{"formula": "elemental silicon (Si)", "case": "complex of substitutional Pt and an interstitial O atom, charge +1, spin 1/2, about Cs symmetry, nucleus: Si with 1 Pt at 2.33 Å and 3 Si at 2.35 to 2.37 Å, 2.33 Å from the atom with the most spin", "xc": "r²SCAN on HSE06 geometries", "remark": "probably depends on the cell's size; the isotropic part lacks core polarization", "isotropic ²⁹Si hyperfine coupling a [MHz]": -25.3, "axial ²⁹Si hyperfine coupling b (A∥ = a + 2b) [MHz]": -13.4}